Simulation summary

Cl-site C in free-standing BiOCl single layer was studied in rev-vdW-DF2 (remark: the same atoms are lower as another defect; one charge is never the lowest in HSE06 (negative U); such values missed their lab check), where its (0/1−) thermodynamic transition level above the valence band edge equals 1.73 eV, its (0/1−) thermodynamic transition level below the conduction band edge equals 1.02 eV and its defect level ε(0/-1) with respect to the vacuum level equals -5.93 eV. Within HSE, Ti on Mo's site beside O on S's site in free-standing monolayer 2H-MoS2 (remark: such values missed their lab check) is found to have a (1+/0) thermodynamic transition level above the valence band edge of -0.04 eV, a (1+/0) thermodynamic transition level below the conduction band edge of 2.26 eV, a defect level ε(+1/0) with respect to the vacuum level of -6.41 eV, a (0/1−) thermodynamic transition level above the valence band edge of 0.93 eV, a (0/1−) thermodynamic transition level below the conduction band edge of 1.29 eV and a defect level ε(0/-1) with respect to the vacuum level of -5.44 eV. Within DD-r²SCAN, interstitial N in alpha-quartz SiO2 (P3221) (net spin 1 μB at charge -2 and 0 μB at charge -3, in a metastable form at charge -3) (remark: one charge is never the lowest (negative U); an unsure charge correction) is found to have a (2−/3−) thermodynamic transition level above the valence band edge of 8.70 eV and a (2−/3−) thermodynamic transition level below the conduction band edge of 1.88 eV. Within HSE, Ta incorporated on the Si sublattice in 4H-SiC (on the quasi-cubic site of Si, net spin 1 μB at charge 0 and 2 μB at charge -1) is found to have a (0/1−) thermodynamic transition level above the valence band edge of 3.12 eV and a (0/1−) thermodynamic transition level below the conduction band edge of 0.02 eV. Co dissolved interstitially in low-k organosilicate glass (SiCOH) with two CH3 groups for every three Si (mean over cells' lowest sites) was studied in DD-PBE0 on r²SCAN geometries (remark: not checked against measurements; the glass is a bond-switching model), where its (2+/1+) thermodynamic transition level above the valence band edge equals 4.48 eV, its (1+/0) thermodynamic transition level above the valence band edge equals 6.05 eV and its (0/1−) thermodynamic transition level above the valence band edge equals 7.88 eV. Zr incorporated on the Y sublattice in rhombohedral YOF was studied in G0W0@r²SCAN + r²SCAN relaxation energies (remark: less sure for a partly filled d or f shell; the host's gap may be too narrow; not converged with the cell's size; not checked against measurements), where its (1+/0) thermodynamic transition level above the valence band edge equals 6.25 eV. Within r²SCAN+rVV10 on r²SCAN geometries, amorphous SiOₓ (x = 1.5) containing one interstitial Ga atom (mean over cells' lowest sites) (remark: not checked against measurements; the glass is a bond-switching model) is found to have a (1+/0) thermodynamic transition level above the valence band edge of 1.84 eV. Os incorporated on the Ga sublattice in wurtzite GaN (P63mc) (net spin 0 μB at charge +1 and 1 μB at charge 0) was studied in r²SCAN (remark: one charge would lose its carrier to a band; this method missed its lab check), where its (1+/0) thermodynamic transition level above the valence band edge equals 2.37 eV and its (1+/0) thermodynamic transition level below the conduction band edge equals -0.01 eV. Within DD-RSH-CAM, Ta incorporated on the In sublattice in In3AlAs4 (P-43m) (an ordered alloy) (remark: spin-orbit coupling matters here, and is left out; less sure for a partly filled d or f shell) is found to have a (2+/1+) thermodynamic transition level above the valence band edge of 0.31 eV, a (2+/1+) thermodynamic transition level below the conduction band edge of 0.85 eV, a (1+/0) thermodynamic transition level above the valence band edge of 0.85 eV and a (1+/0) thermodynamic transition level below the conduction band edge of 0.31 eV. hydrogen adatom on a single layer of GaSe in vacuum, with no substrate was studied in rev-vdW-DF2 (remark: the same atoms are lower as another defect; one charge is never the lowest in HSE06 (negative U); such values missed their lab check), where its (1+/0) thermodynamic transition level above the valence band edge equals 1.33 eV, its (1+/0) thermodynamic transition level below the conduction band edge equals 0.53 eV, its defect level ε(+1/0) with respect to the vacuum level equals -4.69 eV, its (0/1−) thermodynamic transition level above the valence band edge equals 1.30 eV, its (0/1−) thermodynamic transition level below the conduction band edge equals 0.57 eV and its defect level ε(0/-1) with respect to the vacuum level equals -4.72 eV. Nb on W's site beside a vacancy of Se in free-standing monolayer 2H-WSe2 was studied in HSE (remark: such values missed their lab check), where its (0/1−) thermodynamic transition level above the valence band edge equals 0.54 eV, its (0/1−) thermodynamic transition level below the conduction band edge equals 1.53 eV and its defect level ε(0/-1) with respect to the vacuum level equals -4.93 eV. Within HISS, Pd incorporated on the Hf sublattice in monoclinic HfO2 (P21/c) (net spin 0 μB at charge -2 and 1 μB at charge -3) (remark: this method missed its lab check) is found to have a (2−/3−) thermodynamic transition level above the valence band edge of 4.98 eV and a (2−/3−) thermodynamic transition level below the conduction band edge of 1.59 eV. Within rev-vdW-DF2, freestanding 1T-ZrS2 monolayer with one Ni adatom (remark: such values missed their lab check) is found to have a (1+/0) thermodynamic transition level above the valence band edge of 0.10 eV, a (1+/0) thermodynamic transition level below the conduction band edge of 1.03 eV and a defect level ε(+1/0) with respect to the vacuum level of -6.49 eV. Ge incorporated on the Mo sublattice in 2H-MoSe2 (P63/mmc) was studied in r²SCAN+rVV10 with HSE06 band edges, where its (0/1−) thermodynamic transition level above the valence band edge equals 0.50 eV, its (0/1−) thermodynamic transition level below the conduction band edge equals 0.89 eV, its (1−/2−) thermodynamic transition level above the valence band edge equals 0.92 eV and its (1−/2−) thermodynamic transition level below the conduction band edge equals 0.48 eV. Within HSE, interstitial Ar in ZrO2 (Pca21) (remark: the carriers may be the host's own; a lower state may be missing; the host's gap may be too narrow; the guest may have taken a host atom's site; this method missed its lab check) is found to have a (2+/0) thermodynamic transition level above the valence band edge of 1.77 eV and a (2+/0) thermodynamic transition level below the conduction band edge of 3.76 eV. a vacancy of S beside a vacancy of S across the layer in free-standing monolayer SnS (puckered) was studied in rev-vdW-DF2 (remark: such values missed their lab check), where its (1+/0) thermodynamic transition level above the valence band edge equals 0.46 eV, its (1+/0) thermodynamic transition level below the conduction band edge equals 1.04 eV, its defect level ε(+1/0) with respect to the vacuum level equals -4.33 eV, its (0/1−) thermodynamic transition level above the valence band edge equals 1.36 eV, its (0/1−) thermodynamic transition level below the conduction band edge equals 0.15 eV and its defect level ε(0/-1) with respect to the vacuum level equals -3.44 eV.